Q: What does DFT-r2SCAN give for W substituting for Si (site 3 of 7) in 21R-SiC (R3m) (14.3% W)?
A: The lattice constant a is 3.086 Å, the lattice constant c is 54.49 Å, the mean distance from the doped site to its 4 nearest neighbours is 2.044 Å and the change in volume per atom is 3.544 %.

Task: estimate the DFT-r2SCAN result for ScIrGa (#62).
Answer: lattice constant a 6.383 Å, lattice constant b 4.254 Å and lattice constant c 7.493 Å

Task: estimate the r²SCAN+SOC result for the (001) surface of MgAu6Zn5 (Immm) (19.7 Å film) (remark: doubtful: it includes the strain energy of another functional's geometry).
Answer: surface energy 0.99 J/m2

Task: estimate the DFT-HSE06 result for the Y4RuCu3(110) surface (#123) (7.2 Å film) (remark: doubtful: it includes the strain energy of another functional's geometry).
Answer: surface energy 1.27 J/m2